amorphous GaZnO_x (Ga/Zn = 5/1), Ga atom (with a share of the trapped electrons; neighbours O at 1.87, 1.97 and 2.02 Å; nearest metal Ga at 2.54 Å; 1.38 Å from the defect) at an O vacancy holding one H (charge -1; as H on metal; the missing O was bonded to 2 Ga and 1 Zn; nearest metals Ga at 1.4 Å, Ga at 1.8 Å, Zn at 2.8 Å, Ga at 3.2 Å and Ga at 3.3 Å) / HSE06 ΔSCF on r2SCAN geometries (remark: not checked against measurements; a learned potential made the glass; metals trap two of the electrons; without the cell's charged background, about 0.2 eV higher per unit of positive charge) / E_B(Ga 2p) − ⟨E_B(Ga 2p, defect-free film)⟩ -0.22 eV
amorphous oxide with a metal composition of In:Ga:Zn = 1:3:2, Ga atom (with a share of the trapped electrons; neighbours O at 1.83, 1.86 and 1.94 Å; nearest metal Ga at 2.39 Å; 1.69 Å from the defect) at an O vacancy (charge 0; the missing O was bonded to 2 Ga and 1 Zn; nearest metals Ga at 1.7 Å, Ga at 1.7 Å, Zn at 2.8 Å, Ga at 3.2 Å and Ga at 3.3 Å) / LAK ΔSCF on r2SCAN geometries (remark: not checked against measurements; a learned potential made the glass) / E_B(Ga 2p) − ⟨E_B(Ga 2p, defect-free film)⟩ -0.32 eV
epitaxial Al0.25Ga0.75N on GaN(0001) with no misfit strain relaxation, Ga atom (bonded to 3 N at 1.96 to 2.00 Å; 1.9 Å from the defect's centre; 6.1 Å into the Al0.25Ga0.75N from the interface at the N face (000-1) of GaN) at an N vacancy (charge 0; spin moment 1 μB; 6.1 Å into the Al0.25Ga0.75N from the interface at the Ga face (0001) of GaN) in a stack / r2SCAN ΔSCF on HSE06 geometries (remark: atoms' shifts narrowly missed their lab check; one small model of the interface; the alloy is an ordered stand-in; the mean of any spin-split line; includes this model's interface dipole) / Ga 2p core-level shift relative to the mean binding energy inside defect-free GaN -0.22 eV
amorphous GaZnO_x (Ga/Zn = 2/1), Ga atom (with a share of the trapped electrons; neighbours O at 1.84, 1.95 and 2.07 Å; nearest metal Ga at 2.64 Å; 1.54 Å from the defect) at an O vacancy (charge 0; the missing O was bonded to 3 Ga; nearest metals Ga at 1.4 Å, Ga at 1.5 Å, Ga at 2.8 Å, Ga at 3.4 Å and Ga at 3.6 Å) / r2SCAN ΔSCF (remark: not checked against measurements; a learned potential made the glass; includes a lasting rearrangement of the glass) / E_B(Ga 2p) − ⟨E_B(Ga 2p, defect-free film)⟩ -0.42 eV
amorphous InGaO_x (In/Ga = 1/5), Ga atom (neighbours O at 1.81, 1.83, 1.86 and 1.87 Å; nearest metal Ga at 3.02 Å; 2.45 Å from the defect) at interstitial H (charge +1; as a hydroxyl; nearest metals Ga at 2.4 Å, Ga at 2.5 Å, Ga at 2.6 Å, Ga at 3.0 Å and Ga at 3.4 Å) / LAK ΔSCF on r2SCAN geometries (remark: not checked against measurements; a learned potential made the glass; without the cell's charged background, about 0.2 eV higher per unit of positive charge) / E_B(Ga 2p) − ⟨E_B(Ga 2p, defect-free film)⟩ 0.13 eV
gallium phosphide, interstitial H next to interstitial H, charge 0, atom: Ga with 4 P at 2.35 to 2.40 Å, 2.2 Å from the defect / PBEsol ΔSCF on r2SCAN geometries (remark: such values missed their lab check, which had only other elements; one k-point can split like atoms by about 0.3 eV) / Ga 2p core-level binding energy shift from the defect-free crystal 0.01 eV
gallium antimonide, Sb vacancy next to interstitial H, charge +2, atom: Ga with 1 H at 1.59 Å and 3 Sb at 2.66 Å, 1.6 Å from the defect / r2SCAN ΔSCF (remark: such values missed their lab check, which had only other elements; one k-point can split like atoms by about 0.3 eV) / Ga 2p core-level binding energy shift from the defect-free crystal 0.22 eV / Ga 2p BE shift due to initial-state effects, relative to the perfect lattice 0.12 eV / core-hole screening component of the gallium 2p XPS chemical shift vs. the defect-free crystal 0.10 eV
amorphous oxide with a metal composition of In:Ga:Zn = 1:4:1, Ga atom (with a share of the trapped electrons; neighbours O at 1.83, 1.88 and 1.94 Å; nearest metal Zn at 2.40 Å; 1.74 Å from the defect) at an O vacancy (charge 0; the missing O was bonded to 1 Ga and 2 Zn; nearest metals Zn at 1.5 Å, Ga at 1.7 Å, Zn at 1.9 Å, Ga at 3.2 Å and In at 3.6 Å) / LAK ΔSCF on r2SCAN geometries (remark: not checked against measurements; a learned potential made the glass; includes a lasting rearrangement of the glass) / E_B(Ga 2p) − ⟨E_B(Ga 2p, defect-free film)⟩ -0.53 eV
amorphous oxide with a metal composition of In:Ga:Zn = 1:1:2, Ga atom (with a share of the trapped electrons; neighbours O at 1.90, 1.92 and 1.93 Å; nearest metal Ga at 2.54 Å; 1.48 Å from the defect) at an O vacancy (charge 0; the missing O was bonded to 2 Ga and 1 Zn; nearest metals Ga at 1.5 Å, Ga at 1.7 Å, Zn at 2.0 Å, Zn at 3.5 Å and Ga at 3.6 Å) / LAK ΔSCF on r2SCAN geometries (remark: not checked against measurements; a learned potential made the glass) / E_B(Ga 2p) − ⟨E_B(Ga 2p, defect-free film)⟩ -0.21 eV
gallium arsenide, S incorporated on the As sublattice next to Si incorporated on the Ga sublattice, charge 0, atom: Ga with 1 S at 2.35 Å and 3 As at 2.43 to 2.45 Å, 2.3 Å from the defect / PBEsol ΔSCF on r2SCAN geometries (remark: such values missed their lab check, which had only other elements; one k-point can split like atoms by about 0.3 eV) / Ga 2p core-level binding energy shift from the defect-free crystal 0.20 eV
a-InGaZnO4 (low density, 4.75 g/cc), Ga atom (with a share of the trapped electrons; neighbours O at 1.82, 1.86 and 1.91 Å; nearest metal In at 2.63 Å; 1.71 Å from the defect) at an O vacancy (charge 0; the missing O was bonded to 2 In and 1 Ga; nearest metals In at 1.5 Å, Ga at 1.7 Å, Zn at 2.5 Å, In at 2.7 Å and Ga at 3.0 Å) / HSE06 ΔSCF on r2SCAN geometries (remark: not checked against measurements; a learned potential made the glass; includes a lasting rearrangement of the glass) / E_B(Ga 2p) − ⟨E_B(Ga 2p, defect-free film)⟩ -0.34 eV
amorphous InGaO_x (In/Ga = 2/1), Ga atom (neighbours O at 1.81, 1.86, 1.92 and 1.97 Å; nearest metal Ga at 2.85 Å; 3.72 Å from the defect) at an O vacancy (charge +2; the missing O was bonded to 2 In and 1 Ga; nearest metals Ga at 2.0 Å, In at 2.3 Å, In at 2.5 Å, Ga at 2.7 Å and In at 3.0 Å) / LAK ΔSCF on r2SCAN geometries (remark: not checked against measurements; a learned potential made the glass; without the cell's charged background, about 0.2 eV higher per unit of positive charge) / E_B(Ga 2p) − ⟨E_B(Ga 2p, defect-free film)⟩ 0.41 eV
amorphous HfO2 on amorphous InGa3Zn2O8, Ga atom (bonded to 4 O at 1.76 to 1.89 Å; 2.8 Å from the defect's centre; 2.0 Å into the amorphous InGa3Zn2O8 from the interface) at an O vacancy with added F (charge +1; 1.1 Å into the amorphous InGa3Zn2O8 from the interface) in a stack / r2SCAN ΔSCF on HSE06 geometries (remark: atoms' shifts narrowly missed their lab check; one small model of the interface; includes a wider rearrangement of the stack) / ΔBE(Ga 2p) vs. the interior mean of defect-free amorphous InGa3Zn2O8 -0.23 eV
monoclinic zirconia (P21/c), Al incorporated on the Zr sublattice next to Ga incorporated on the Zr sublattice, charge 0, atom: Ga with 5 O at 1.87 to 2.31 Å, part of the defect / HSE06 ΔSCF on r2SCAN geometries (remark: such values missed their lab check, which had only other elements) / Ga 2p core-level shift with respect to Ga_Zr in the -1 charge state 0.36 eV
amorphous In-Ga oxide (In:Ga = 1:2), Ga atom (with a share of the trapped electrons; neighbours O at 1.92, 1.94, 2.00 and 2.04 Å; nearest metal Ga at 2.49 Å; 3.25 Å from the defect) at interstitial H (charge -1; as a hydroxyl; nearest metals Ga at 2.4 Å, In at 2.6 Å, Ga at 2.7 Å, Ga at 2.8 Å and Ga at 3.1 Å) / HSE06 ΔSCF on r2SCAN geometries (remark: not checked against measurements; a learned potential made the glass; metals trap two of the electrons, and in HSE06 such forms are almost never as stable as charge +1; includes a lasting rearrangement of the glass; without the cell's charged background, about 0.2 eV higher per unit of positive charge) / E_B(Ga 2p) − ⟨E_B(Ga 2p, defect-free film)⟩ -0.26 eV
bilayer of a-Al2O3 on top of a-InGaZnO4, Ga atom (bonded to 4 O at 1.82 to 1.92 Å; 2.3 Å from the defect's centre; 1.2 Å into the amorphous InGaZnO4 from the interface) at an O vacancy with added H and F (charge +2; 0.6 Å into the amorphous InGaZnO4 from the interface) in a stack / r2SCAN ΔSCF on HSE06 geometries (remark: atoms' shifts narrowly missed their lab check; one small model of the interface; includes a wider rearrangement of the stack; an unsure alignment) / ΔBE(Ga 2p) vs. the interior mean of defect-free amorphous InGaZnO4 0.81 eV
wurtzite AlN (P63mc), Ga on Al's site next to Hf on Al's site, charge +1, atom: Ga with 4 N at 1.93 to 1.97 Å, part of the defect / HSE06 ΔSCF on r2SCAN geometries (remark: such values missed their lab check, which had only other elements) / Ga 2p core-level shift with respect to Ga_Al in the 0 charge state 0.57 eV
amorphous GaZnO_x (Ga/Zn = 1/1), Ga atom (with a share of the trapped electrons; neighbours O at 1.86, 1.91 and 1.93 Å; nearest metal Zn at 2.43 Å; 1.45 Å from the defect) at an O vacancy (charge 0; the missing O was bonded to 1 Ga and 2 Zn; nearest metals Ga at 1.4 Å, Zn at 1.5 Å, Zn at 1.8 Å, Ga at 3.3 Å and Ga at 3.4 Å) / LAK ΔSCF on r2SCAN geometries (remark: not checked against measurements; a learned potential made the glass) / E_B(Ga 2p) − ⟨E_B(Ga 2p, defect-free film)⟩ 0.00 eV
Si3N4 on polar-face GaN, Ga atom (bonded to 4 N at 1.84 to 1.96 Å; 1.8 Å from the defect's centre; 1.5 Å into the GaN from the interface at the N face (000-1) of GaN) at an N dangling bond (backed by three Ga) (charge -1; 0.9 Å into the GaN from the interface at the N face (000-1) of GaN) in a stack / r2SCAN ΔSCF on HSE06 geometries (remark: atoms' shifts narrowly missed their lab check; one small model of the interface) / Ga 2p CLS vs. the same atom with the defect absent -0.96 eV
gallium nitride, interstitial Be, charge +2, atom: Ga with 4 N at 1.87 to 2.03 Å and 1 Be at 2.26 Å, 2.3 Å from the defect / HSE06 ΔSCF on r2SCAN geometries (remark: such values missed their lab check, which had only other elements) / Ga 2p core-level binding energy shift from the defect-free crystal 1.31 eV
SiO2 on polar-face GaN, Ga atom (bonded to 2 N at 1.89 to 1.95 Å and 2 O at 1.98 to 2.00 Å; bonded to the added O; 0.8 Å into the GaN from the interface at the Ga face (0001) of GaN) at an N vacancy with added O (charge +1; 1.3 Å into the GaN from the interface at the Ga face (0001) of GaN) in a stack / HSE06 ΔSCF (remark: atoms' shifts narrowly missed their lab check; one small model of the interface) / Ga 2p core-level shift relative to the mean binding energy inside defect-free GaN 1.67 eV
amorphous oxide with a metal composition of In:Ga:Zn = 2:3:1, Ga atom (neighbours O at 1.84, 1.86 and 1.93 Å; H at 1.58 Å; nearest metal In at 2.90 Å; 1.58 Å from the defect) at an O vacancy with one H 6.0 Å away (charge -1; as H on metal; the missing O was bonded to 1 In and 2 Ga; the metals nearest to the vacant site are In at 2.0 Å, Zn at 2.3 Å, Ga at 2.5 Å, Ga at 3.0 Å and In at 3.1 Å) / r2SCAN ΔSCF (remark: not checked against measurements; a learned potential made the glass; it may ionize in a larger cell; metals trap two of the electrons, and in HSE06 such forms are almost never as stable as charge +1; without the cell's charged background, about 0.2 eV higher per unit of positive charge) / E_B(Ga 2p) − ⟨E_B(Ga 2p, defect-free film)⟩ 0.15 eV
amorphous Al2O3 layer on beta-Ga2O3(-201), Ga atom (bonded to 1 H at 1.75 Å and 3 O at 1.79 to 1.83 Å; bonded to the added H; 0.5 Å into the β-Ga2O3 from the interface) at an O vacancy with added 2 H (charge +2; 2.4 Å into the β-Ga2O3 from the interface) in a stack / HSE06 ΔSCF (remark: atoms' shifts narrowly missed their lab check; one small model of the interface; the glass has partly ordered) / core-level Ga 2p binding-energy shift relative to the mean line inside the β-Ga2O3 without the defect 0.84 eV
Al2O3 on (0001) GaN, Ga atom (bonded to 2 O at 1.87 to 2.07 Å and 2 N at 1.96 to 1.97 Å; 2.6 Å from the defect's centre; 0.5 Å into the GaN from the interface at the Ga face (0001) of GaN) at an N vacancy with added 2 F (charge +1; 1.1 Å into the GaN from the interface at the Ga face (0001) of GaN) in a stack / PBEsol ΔSCF on HSE06 geometries (remark: atoms' shifts narrowly missed their lab check; one small model of the interface; the glass has partly ordered; includes a wider rearrangement of the stack) / Ga 2p core-level shift relative to the mean binding energy inside defect-free GaN 1.05 eV / initial-state component of the Ga 2p binding-energy shift, referenced to the average peak position inside the pristine GaN 0.70 eV / Ga 2p final-state shift vs. the average peak position in the interior of the pristine GaN 0.35 eV